Simulation summary

Task: estimate the r2SCAN+rVV10 result for NaBeN in R-3m.
Answer: magnetic moment per atom 0.00 μB per atom

Task: estimate the r2SCAN+rVV10 result for Cs$_2$NaCrI$_6$ in P$\bar{3}$m1.
Answer: magnetic moment per atom 0.00 μB per atom